Simulation summary

r2SCAN+U run on calcium cobalt oxide Ca4CoO6 (space group #167) finished: vibrational free energy at 50 K = 61 meV per atom, vibrational free energy at 100 K = 60 meV per atom, vibrational free energy at 200 K = 52 meV per atom, vibrational free energy at 298 K = 37 meV per atom, vibrational free energy at 600 K = -48 meV per atom, vibrational free energy at 1000 K = -217 meV per atom
r2SCAN run on Mg3MoN4 (space group C2/m) finished: vibrational free energy at 50 K = 78 meV per atom, vibrational free energy at 100 K = 77 meV per atom, vibrational free energy at 200 K = 71 meV per atom, vibrational free energy at 298 K = 59 meV per atom, vibrational free energy at 600 K = -12 meV per atom, vibrational free energy at 1000 K = -161 meV per atom
r2SCAN run on Cu2O (space group Pn-3m) finished: vibrational free energy at 50 K = 50 meV per atom, vibrational free energy at 100 K = 44 meV per atom, vibrational free energy at 200 K = 24 meV per atom, vibrational free energy at 298 K = -4 meV per atom, vibrational free energy at 600 K = -131 meV per atom, vibrational free energy at 1000 K = -355 meV per atom
r2SCAN run on barium lanthanum oxide BaLa2O4 (space group #227) finished: vibrational free energy at 50 K = 42 meV per atom, vibrational free energy at 100 K = 39 meV per atom, vibrational free energy at 200 K = 24 meV per atom, vibrational free energy at 298 K = 0.0 meV per atom, vibrational free energy at 600 K = -117 meV per atom, vibrational free energy at 1000 K = -329 meV per atom
r2SCAN+U run on silver copper iron oxide AgCuFe2O4 (space group #187) finished: vibrational free energy at 50 K = 59 meV per atom, vibrational free energy at 100 K = 56 meV per atom, vibrational free energy at 200 K = 45 meV per atom, vibrational free energy at 298 K = 26 meV per atom, vibrational free energy at 600 K = -71 meV per atom, vibrational free energy at 1000 K = -256 meV per atom
r2SCAN+rVV10 run on γ-palladium(II) chloride (space group #14) finished: vibrational free energy at 50 K = 36 meV per atom, vibrational free energy at 100 K = 32 meV per atom, vibrational free energy at 200 K = 13 meV per atom, vibrational free energy at 298 K = -15 meV per atom, vibrational free energy at 600 K = -145 meV per atom, vibrational free energy at 1000 K = -375 meV per atom
r2SCAN+rVV10 run on C8H10O8P2U (space group P21/c) finished: vibrational free energy at 50 K = 181 meV per atom, vibrational free energy at 100 K = 180 meV per atom, vibrational free energy at 200 K = 173 meV per atom, vibrational free energy at 298 K = 163 meV per atom, vibrational free energy at 600 K = 111 meV per atom, vibrational free energy at 1000 K = 0.0 meV per atom
r2SCAN run on tungsten digermanide (WGe2) (space group #139) finished: vibrational free energy at 50 K = 32 meV per atom, vibrational free energy at 100 K = 30 meV per atom, vibrational free energy at 200 K = 13 meV per atom, vibrational free energy at 298 K = -14 meV per atom, vibrational free energy at 600 K = -140 meV per atom, vibrational free energy at 1000 K = -367 meV per atom